Simulation summary

compound & symmetry & case & method & remark & result \\
\hline
SrAl2SnO6 & P4/mmm, No. 123 & - & mBEEF & - & D(E) averaged from about 0.2 eV below to about 0.2 eV above E_F 0.151 states/eV per atom \\
HfV2N2 & Immm, No. 71 & fixed HfTi2N2 cell & PET-OMAD-S (machine-learned potential) & - & bulk modulus K 136 GPa \\
CoNiCu & P3m1 & at 8 GPa & LDA & - & volume per atom 10 Å³ per atom \\
C4H5AsO4S & P-1, No. 2 & - & r²SCAN+rVV10 & - & wavenumber of the lowest-lying optical phonon at the Brillouin zone centre (negative if imaginary) 35.17 cm-1 \\
Sn2Si4GeC & Pm, No. 6 & 6 GPa & WC & - & D(E) averaged from about 0.2 eV below to about 0.2 eV above E_F 0.125 states/eV per atom \\
Ca2CdPBi & Cmc2_1, No. 36 & - & PBEsol & - & E_form -0.8 eV atom⁻¹ \\
Nb3S2 & I4/mmm, No. 139 & - & LDA & - & E_form -0.9 eV atom⁻¹ \\
BaPbZr2O6 & Amm2, No. 38 & - & HSE06@PBE & - & theoretical VBM–CBM gap 5.1 eV \\
Sr3PtIn3Sn2 & P-62m, No. 189 & +0.5% axial strain in the [0001] direction & PBEsol & - & D(E) averaged from about 0.2 eV below to about 0.2 eV above E_F 0.380 states/eV per atom; E_strain 0.162 meV/atom; σ_uniaxial (tensile > 0) 0.376 GPa \\
ScIrSi3 & I4mm, No. 107 & - & RPA@r²SCAN & doubtful: it includes the strain energy of another functional's geometry & E_form -0.5 eV atom⁻¹ \\
AtIBr2 & Cmc2_1, No. 36 & - & rVV10 & - & electron effective mass 0.18 m_0 \\
MgLa4Ag2Zn & R-3m, No. 166 & +1% axial strain in the [0001] direction & HSE06 & - & theoretical VBM–CBM gap 0.0 eV \\
Fe4Co5 & I4/mmm, No. 139 & - & PBEsol & without LO-TO splitting & highest Γ-point phonon frequency 317 cm-1 \\
AgCo3Al4 & P4/mmm, No. 123 & - & vdW-DF3-opt1 & - & D(E) averaged from about 0.2 eV below to about 0.2 eV above E_F 0.488 states/eV per atom \\
Zr3Ti3C2N4 & Pmm2, No. 25 & +2.4% strain along the [010] axis, no transverse cell relaxation & PBEsol & - & D(E) averaged from about 0.4 eV below to about 0.4 eV above E_F 0.342 states/eV per atom; E_strain 9.889 meV/atom; σ_uniaxial (tensile > 0) 11.68 GPa \\
SrTaO3 & I4/mcm, No. 140 & - & r²SCAN & - & volume per atom 13 Å³ per atom \\
Cd3Be2Se4Te & Imm2, No. 44 & - & PBEsol & - & theoretical VBM–CBM gap 0.7 eV \\
LuInCl6 & C2/c, No. 15 & - & rev-vdW-DF2 & doubtful & harmonic average of the effective mass of holes over crystal directions 1.397 m_0 \\
Sn3Ga & Pm-3m, No. 221 & fixed Cu3Ga cell & r²SCAN & - & D(E) averaged from about 0.2 eV below to about 0.2 eV above E_F 0.371 states/eV per atom; elastic stiffness coefficient c11 795.5 GPa; elastic stiffness coefficient c12 814.6 GPa; elastic stiffness coefficient c44 218.9 GPa; arithmetic mean of the Voigt and Reuss shear moduli 67.19 GPa; Young's modulus (Voigt–Reuss–Hill average) 196.1 GPa \\
MgB2S4 & I4/m, No. 87 & - & PBEsol & - & volume per atom 17 Å³ per atom \\
Ba2CoB2O6 & R-3m & +1.2% biaxial strain in the (0001) plane & PBEsol+DMFT & - & largest long-lived d-shell local moment in the paramagnetic state 2.885 μB; largest instantaneous d-shell moment m_inst 2.905 μB \\
LuCoAl4 & Cmcm, No. 63 & fixed LaCoAl4 cell & PBEsol & - & average nearest-neighbour interatomic distance 2.575 Å; average of the 15 shortest interatomic distances from the Lu site 3.210 Å \\
β-SnSe & - & +2% axial strain in the [001] direction & rev-vdW-DF2 & doubtful: the gap is so narrow that the bands may be inverted & electron effective mass 0.20 m_0 \\
CdMgSTe & I-4m2, No. 119 & - & PET-OMat-S (machine-learned potential) & - & volume per atom 24 Å³ per atom \\